Task: estimate the PET-MAD-S 1.6 (machine-learned potential) result for MgHfSb (space group P4/nmm, tetragonal).
Answer: isotropic shear modulus μ (Hill approximation) 39.97 GPa, aggregate Young's modulus Y (VRH) 101.0 GPa, single-crystal elastic constant C11 112.0 GPa, single-crystal elastic constant C12 52.36 GPa, single-crystal elastic constant C13 38.61 GPa and single-crystal elastic constant C33 158.0 GPa

Q: What does MEAM (force field) give for Mn₃Co₅ (space group Pmm2, orthorhombic)?
A: The isotropic shear modulus μ (Hill approximation) is 60.35 GPa, the aggregate Young's modulus Y (VRH) is 162.3 GPa, the largest normal-mode wavenumber at the simulation cell's Brillouin-zone center is 256.9 1/cm, the ν_VRH is 0.345, the aggregate compressional wave velocity V_P is 5.528 km s⁻¹ and the transverse wave speed c_T in a polycrystalline solid is 2.689 km s⁻¹.

Q: What does r2SCAN meta-GGA give for K₂Na₂SeTe (space group P4mm, tetragonal)?
A: The isotropic shear modulus μ (Hill approximation) is 11.47 GPa, the aggregate Young's modulus Y (VRH) is 29.00 GPa, the single-crystal elastic constant C11 is 39.24 GPa, the single-crystal elastic constant C12 is 5.95 GPa, the single-crystal elastic constant C13 is 15.11 GPa and the single-crystal elastic constant C33 is 33.80 GPa.

Q: What does GGA-PBEsol give for Rb₄KF₅ (space group I4/mmm, tetragonal)?
A: The isotropic shear modulus μ (Hill approximation) is 14.94 GPa, the aggregate Young's modulus Y (VRH) is 38.34 GPa, the single-crystal elastic constant C11 is 48.24 GPa, the single-crystal elastic constant C12 is 26.48 GPa and the single-crystal elastic constant C13 is 13.72 GPa.

Task: estimate the MACE-MPA-0 (machine-learned potential) result for Bi4Y3InO12 (space group P1).
Answer: isotropic shear modulus μ (Hill approximation) 40.35 GPa, aggregate Young's modulus Y (VRH) 103.6 GPa, largest normal-mode wavenumber at the simulation cell's Brillouin-zone center 541.8 1/cm, mixing enthalpy with respect to Pna21 BiInO₃ and Pna21 BiYO₃ 3.161 meV atom⁻¹, ν_VRH 0.283 and aggregate compressional wave velocity V_P 4.218 km s⁻¹

Q: What does MACE-MPA-0 (machine-learned potential) give for Hf₂Ir₂CoNiAlGa (space group I2₁2₁2₁, orthorhombic) (remark: doubtful: it relaxed to a cell whose proportions differ from the given one's by over 8%)?
A: The isotropic shear modulus μ (Hill approximation) is 39.18 GPa, the aggregate Young's modulus Y (VRH) is 110.3 GPa, the largest normal-mode wavenumber at the simulation cell's Brillouin-zone center is 305.6 1/cm, the ν_VRH is 0.407, the aggregate compressional wave velocity V_P is 4.358 km s⁻¹ and the transverse wave speed c_T in a polycrystalline solid is 1.723 km s⁻¹.

Task: estimate the PET-OMAD-S (machine-learned potential) result for Zr₂Ti₂As₄Te₃Se (space group C2, monoclinic).
Answer: isotropic shear modulus μ (Hill approximation) 55.95 GPa, aggregate Young's modulus Y (VRH) 135.8 GPa, largest normal-mode wavenumber at the simulation cell's Brillouin-zone center 278.3 1/cm, mixing enthalpy with respect to Imm2 ZrTiAs₂Te₂ and Imm2 ZrTiAs₂Se₂ 17.27 meV atom⁻¹, ν_VRH 0.213 and aggregate compressional wave velocity V_P 4.681 km s⁻¹

Q: What does PET-MAD-S 1.6 (machine-learned potential) give for CaPt₂GaSi (space group P4/nmm, tetragonal)?
A: The isotropic shear modulus μ (Hill approximation) is 18.88 GPa, the aggregate Young's modulus Y (VRH) is 53.48 GPa, the single-crystal elastic constant C11 is 141.7 GPa, the single-crystal elastic constant C12 is 63.53 GPa, the single-crystal elastic constant C13 is 105.6 GPa and the single-crystal elastic constant C33 is 151.6 GPa.

Task: estimate the SevenNet-0 (machine-learned potential) result for BaSrAl₂Nb₂O₁₀ (space group C2, monoclinic).
Answer: isotropic shear modulus μ (Hill approximation) 48.37 GPa, aggregate Young's modulus Y (VRH) 126.8 GPa, largest normal-mode wavenumber at the simulation cell's Brillouin-zone center 853.9 1/cm, mixing enthalpy with respect to C2/c SrAlNbO₅ and C2/c BaAlNbO₅ -0.516 meV atom⁻¹, ν_VRH 0.310 and aggregate compressional wave velocity V_P 6.210 km s⁻¹

Task: estimate the PET-MAD-S 1.6 (machine-learned potential) result for YTaN₂ (space group P6₃/mmc, hexagonal).
Answer: isotropic shear modulus μ (Hill approximation) 156.0 GPa, aggregate Young's modulus Y (VRH) 382.2 GPa, single-crystal elastic constant C11 427.3 GPa, single-crystal elastic constant C12 125.3 GPa, single-crystal elastic constant C13 128.7 GPa and single-crystal elastic constant C33 468.6 GPa

Q: What does SevenNet-0+D3(BJ) (machine-learned potential) give for Ti₂Pd₂InBi (space group I4̄2d, tetragonal)?
A: The isotropic shear modulus μ (Hill approximation) is 11.78 GPa, the aggregate Young's modulus Y (VRH) is 34.21 GPa, the single-crystal elastic constant C11 is 148.3 GPa, the single-crystal elastic constant C12 is 105.2 GPa, the single-crystal elastic constant C13 is 104.2 GPa and the single-crystal elastic constant C33 is 152.0 GPa.

Task: estimate the GGA-PBEsol result for NbAuSe2 (space group P63/mmc).
Answer: isotropic shear modulus μ (Hill approximation) 39.37 GPa, aggregate Young's modulus Y (VRH) 104.0 GPa, single-crystal elastic constant C11 134.4 GPa, single-crystal elastic constant C12 33.95 GPa, single-crystal elastic constant C13 74.88 GPa and single-crystal elastic constant C33 354.9 GPa

Q: What does PET-OMAD-S (machine-learned potential) give for Au₄Cu₄Sn (space group I4/m, tetragonal) (remark: doubtful: it relaxed to a cell whose proportions differ from the given one's by over 8%)?
A: The isotropic shear modulus μ (Hill approximation) is 18.12 GPa, the aggregate Young's modulus Y (VRH) is 51.91 GPa, the single-crystal elastic constant C11 is 181.5 GPa, the single-crystal elastic constant C12 is 98.31 GPa, the single-crystal elastic constant C13 is 122.4 GPa and the single-crystal elastic constant C33 is 126.3 GPa.

Q: What does optB88-vdW give for Li₂YLuS₄ (space group I4̄m2, tetragonal)?
A: The isotropic shear modulus μ (Hill approximation) is 41.66 GPa, the aggregate Young's modulus Y (VRH) is 101.3 GPa, the largest normal-mode wavenumber at the simulation cell's Brillouin-zone center is 301.6 1/cm, the ν_VRH is 0.215, the aggregate compressional wave velocity V_P is 5.224 km s⁻¹ and the transverse wave speed c_T in a polycrystalline solid is 3.146 km s⁻¹.

Task: estimate the MACE-MPA-0 (machine-learned potential) result for YScAlN₃ (space group Cm, monoclinic).
Answer: isotropic shear modulus μ (Hill approximation) 92.86 GPa, aggregate Young's modulus Y (VRH) 228.1 GPa, largest normal-mode wavenumber at the simulation cell's Brillouin-zone center 645.5 1/cm, mixing enthalpy with respect to C2/m Sc₂AlN₃ and C2/m Y₂AlN₃ 42.22 meV atom⁻¹, ν_VRH 0.228 and aggregate compressional wave velocity V_P 7.519 km s⁻¹

Q: What does PET-OMat-S (machine-learned potential) give for Al₂GeTe (space group I4̄2d, tetragonal)?
A: The isotropic shear modulus μ (Hill approximation) is 26.57 GPa, the aggregate Young's modulus Y (VRH) is 67.01 GPa, the single-crystal elastic constant C11 is 71.65 GPa, the single-crystal elastic constant C12 is 34.66 GPa, the single-crystal elastic constant C13 is 34.19 GPa and the single-crystal elastic constant C33 is 71.37 GPa.